MACE-MPA-0 (machine-learned potential) run on Co2GeSi2 [I4/mmm] finished: GH = 35.57 GPa, VRH Young's modulus = 97.32 GPa, C11 = 158.8 GPa, C12 = 113.8 GPa, C13 = 90.35 GPa, C33 = 199.3 GPa